{"compound": "MgCN2", "space_group": "P63/mmc", "system": "(11-20) surface, 8.1 Å film", "method": "PBEsol", "VBM depth below vacuum [eV]": 5.16}
{"compound": "ScTlGeCl6", "system": "(11-20) surface slab, around 10 Å in thickness, indices relative to the ordered structure's axes, outermost Cl exchanged for F", "method": "PBEsol", "VBM depth below vacuum [eV]": 6.42}
{"compound": "SrNiF4", "system": "(010) film, about 7 Å thick (on the ordered crystal's own axes), with Br for the outermost F", "method": "HSE06", "VBM depth below vacuum [eV]": 7.96}
{"compound": "CeH2P2O6", "system": "two-dimensional (2D) nanosheet", "method": "HSE06", "VBM depth below vacuum [eV]": 7.81}
{"compound": "(110)-oriented KTlCl2 surface", "space_group": "Fm-3m, cubic", "system": "5.3 Å thick film", "method": "WC", "VBM depth below vacuum [eV]": 5.62}
{"compound": "Cs2PtF4Cl2", "space_group": "I4/mmm", "system": "(100) surface, 13.9 Å film", "method": "PBEsol", "VBM depth below vacuum [eV]": 6.64}
{"compound": "TiSiO4", "space_group": "Cmmm", "system": "(010) surface, 6.3 Å film", "method": "r2SCAN", "VBM depth below vacuum [eV]": 8.06}
{"compound": "Cu2MoSe4", "system": "W substituting for Mo in a sheet, 1 in 4", "method": "HSE12s", "VBM depth below vacuum [eV]": 5.98}
{"compound": "(100)-oriented Rb2MgHF3 surface", "space_group": "Immm, orthorhombic", "system": "6.1 Å thick film", "method": "PBEsol", "VBM depth below vacuum [eV]": 4.60}
{"compound": "(010)-oriented ordered Mg0.2Zn0.8Se0.8Te0.2 surface", "space_group": "Cm, monoclinic", "system": "4.1 Å thick film", "method": "HSE06", "VBM depth below vacuum [eV]": 6.43}
{"compound": "(110)-oriented AgBSe2 surface", "space_group": "I-42d, tetragonal", "system": "8.0 Å thick film", "method": "r2SCAN+D3(BJ)-ATM", "VBM depth below vacuum [eV]": 5.61}
{"compound": "ordered GeS0.5Te0.5", "space_group": "Pmc2_1, orthorhombic", "system": "two-dimensional (2D) nanosheet, N = 2 layers", "method": "LDA", "remark": "doubtful", "VBM depth below vacuum [eV]": 4.63}
{"compound": "(100)-oriented MgGaNO surface", "space_group": "Pca2_1, orthorhombic", "system": "14.0 Å thick film", "method": "PBEsol", "VBM depth below vacuum [eV]": 5.08}
{"compound": "(010)-oriented ordered Mg0.5Cd0.25Zn0.25S surface", "space_group": "Cm, monoclinic", "system": "9.9 Å thick film", "method": "PBEsol", "VBM depth below vacuum [eV]": 6.25}
{"compound": "RbNa2Bi", "space_group": "Pmmn", "system": "(010) surface, 10.8 Å film", "method": "HSE06", "VBM depth below vacuum [eV]": 2.96}
{"compound": "ordered AuBr0.5I0.5", "system": "two-dimensional (2D) nanosheet", "method": "PBEsol", "remark": "doubtful", "VBM depth below vacuum [eV]": 4.71}